Au3Tm (space group Cmcm) by PBE => bulk modulus B_0 110 GPa